DFT results

Calculations on Sn$_7$Ge (space group P$\bar{4}$3m) with PET-OMAD-S (machine-learned potential) yield a transverse speed of sound in a polycrystal of 1.808 km/s and an elastic Debye temperature of 187.1 K.
With SevenNet-0 (machine-learned potential), we obtain for Li$_2$Ga$_2$S$_3$O (space group Pc) a transverse speed of sound in a polycrystal of 2.635 km/s and an elastic Debye temperature of 333.4 K.
Calculations on Cs$_2$TeBr$_3$Cl$_3$ (space group Fmm2) with PET-OMAD-S (machine-learned potential) yield a transverse speed of sound in a polycrystal of 1.180 km/s and an elastic Debye temperature of 120.9 K.
Calculations on Cd$_6$TeS$_3$Se$_2$ (space group Cm) with GGA-PBE yield a transverse speed of sound in a polycrystal of 1.735 km/s and an elastic Debye temperature of 189.4 K.
With PET-MAD-S 1.6 (machine-learned potential), we obtain for Cs$_4$Hg$_2$Te$_3$S (space group Pm) a transverse speed of sound in a polycrystal of 0.925 km/s and an elastic Debye temperature of 86.35 K.
With GGA-PBEsol, we obtain for CsPbBrCl$_2$ perovskite (space group P4/mmm) a transverse speed of sound in a polycrystal of 1.482 km/s and an elastic Debye temperature of 148.2 K.
With PET-MAD-S 1.6 (machine-learned potential), we obtain for Ge$_4$Sn (space group Imm2) a transverse speed of sound in a polycrystal of 2.443 km/s and an elastic Debye temperature of 275.0 K.
With PET-OMat-S (machine-learned potential), we obtain for Ti$_3$Co$_3$Si$_2$Ge (space group P$\bar{6}$) a transverse speed of sound in a polycrystal of 3.744 km/s and an elastic Debye temperature of 525.4 K.